{"formula": "Pt(111), with a quarter layer of O in fcc hollows (2×2)", "case": "surface Pt atom (bonded to 9 Pt, and to Cl of the adsorbate; 1.2 Å below the adsorbate-free surface's top heavy atom) beside reacted SiMe3Cl (split into C3H9Si (on O) and Cl (on Pt)), coverage 0.94 per nm²", "xc": "PBEsol ΔSCF on r2SCAN+rVV10 geometries", "remark": "its lab check passed, but had no case like this; other products may be lower", "EB(Pt 4f7/2) (EF = 0, calibrated to one experimental line) [eV]": 71.19, "ΔEB(Pt 4f7/2) relative to the substrate line [eV]": 0.13}